Computed values

r²SCAN predicts that BaRh3 [R-3m] has a L* value of 82, a color coordinate a* of 0.00, a CIE b* of 4 and a chroma C* of 4.
HSE06 gives SrFe2(PO4)2·2H2O [C2/m] a calculated minimum vertical gap between the valence and conduction bands of 4.13 eV.